Zr3Ti3SiAs2 (10-10) (space group P-62m), 6.0 Å thick film; DFT (r2SCAN); vacuum work function 3.57 eV
Mg6PtAg2 (space group P-3m1), (10-11) surface, 3.7 Å film; DFT (r2SCAN) (remark: doubtful); vacuum work function 3.26 eV
Sc4AsSe4 (1 1 0) (space group I4/m), 6.0 Å thick film; DFT (LDA); vacuum work function 4.11 eV
HfMnIr2 (1 1 0) (space group Fm-3m), 4.4 Å thick film; v2-sregTM; net magnetic moment μ 1.09 μB per atom
ThCrS3 (0 0 1) (space group Pnma), 11.7 Å thick film; HISS (remark: not the ground state); maximum spin magnetic moment on a single atom 3.447 μ_B
IrCu (space group C2/m); PET-OMAD-S (machine-learned potential); cell volume per atom 12.9 A^3/atom
InAl3B2P6 (space group P1), Sn substituting for In, 1 in 4; PET-OMat-S+D3(BJ) (machine-learned potential); energy of substitution 0.13 eV
Ba5CrN5 (space group C2/m), La substituting for Ba (site 2 of 4), 1 in 20; r2SCANh; calculated largest E_g near the Fermi energy 0.466 eV; net μ_spin per cell 1 μ_B; maximum spin magnetic moment on a single atom 0.061 μ_B
YRu4P2 (space group P4_2/mnm); r2SCAN+rVV10; density of states within about 0.4 eV of the Fermi energy 0.712 states/eV per atom
LaY3Ag2 (space group P4/mmm); DFT-PBEsol; cell volume per atom 26.3 A^3/atom
AuAsO4 (1 0 0) (space group I-4), 6.0 Å thick film; DFT-PBEsol; E_vac − E_VBM 7.60 eV
SrPdZnGe2 (space group I-4m2), substitutional In impurity at the Pd site, sublattice concentration 1/5; hybrid DFT (HSE06); density of states within about 0.4 eV of the Fermi energy 0.238 states/eV per atom
TaPt (space group Pmma), substitutional Fe impurity at the Pt site, sublattice concentration 1/16; hybrid DFT (HSE06) (remark: doubtful: it includes the strain energy of another functional's geometry); energy of substitution 2.64 eV
La2Cu3Al (space group P6_3/mmc), neutral vacant Cu site, 36-site supercell, all Δμ = 0 relative to the elemental phases; r2SCAN+SOC (remark: doubtful: it includes the strain energy of another functional's geometry); formation energy 0.99 eV
HfNb2VN4 (11-20) (space group P3m1), 4.4 Å thick film; vdW-DF3-opt1 (remark: doubtful: it includes the strain energy of another functional's geometry); surface energy 2.69 J/m^2
Ta2NbW3 (0 1 0) (space group Cmmm), 6.8 Å thick film; HSE12; calculated VBM–CBM gap 0.00 eV